Crystal; Space group; System; Method; Result
tetragonal Ta4FeP; P4/mcc, no. 124; Nb-for-Ta substitution (Nb_{Ta}), 1 out of 16; TM; DOS within ~0.4 eV of EF 0.815 states/eV per atom
orthorhombic TiCoAs; Pnma, no. 62; -; r²SCAN+rVV10; volume 13.2 Å^3/atom
rhombohedral Al7As6Sb; R3m, no. 160; neutral As monovacancy (V_{As}) (site 6 of 6), 42-site supercell, all Δμ = 0 relative to the elemental phases; r2SCAN; ΔEf 4.26 eV
orthorhombic Sc5ZrRh6(010) surface; Cmmm, no. 65; 13.5 Å thick layer; r2SCAN; γ_surf 1.68 J m-2
FeB-type TiSi; Pnma; (110) surface, 9.5 Å film; r2SCAN; "⟨dNN⟩ 2.446 Å; film thickness t from the outermost nuclear positions 8.465 Å; shortest interatomic distance 2.351 Å"
monoclinic HfTaS2Se2; P2/m, no. 10; sheet, 1L; r²SCAN+D3(BJ); E_form -1.28 eV per atom
monoclinic Nb4Au(001) surface; C2/m, no. 12; 10.8 Å thick layer; HSE06; work function 3.65 eV
AgCu2GaS4; I-42m; -; r2SCAN; "a-axis lattice constant 5.444 Å; lattice parameter c 10.39 Å"